Calculated properties

At the r²SCAN level, layered perovskite La₂Ti₂O₇ (space group P2₁) (remark: signs depend on the cell's orientation) shows a piezo coefficient d34 of -3.9 pC/N and a piezo coefficient d36 of -0.6 pC/N.